C5Bi4 [R3c] was studied in TM, where its mean density of states in a window of roughly ±0.4 eV centred on E_F equals 0.236 states/eV per atom.
Within vdW-DF3-opt2, LaRuGe [P4/nmm] is found to have a mean density of states in a window of roughly ±0.4 eV centred on E_F of 0.718 states/eV per atom.